Computed values

compound  symmetry  case  functional  surface energy [J m-2]
Ti$_{2}$NCl(10$\bar{1}$0) surface  P$\bar{3}$m1  10.5 Å film  DFT-PBEsol  0.67